r2SCAN+rVV10 gives orthorhombic AlGa<sub>3</sub>Zn<sub>4</sub>Ca<sub>2</sub> in C222 a density of states within about 0.4 eV of the Fermi level of 0.309 states/eV per atom.

DFT-PBEsol gives a (110) slab of monoclinic ZrMnSrN<sub>3</sub> in P2<sub>1</sub>/m (9.0 Å thick layer) a mean distance to the nearest neighbour of 2.003 Å, a distance between the film's outermost nuclei of 8.702 Å and a shortest distance between two atoms of 1.701 Å.